First-principles data

Compound  Method  Remark  Work per unit area to separate the interface into two free surfaces [J/m^2]
P6$_{3}$/mmc molybdenum diselenide (0001) covered by P6/mmm BaAg$_{5}$(0001)  r²SCAN+rVV10  this method failed a lab check: work of separation  0.800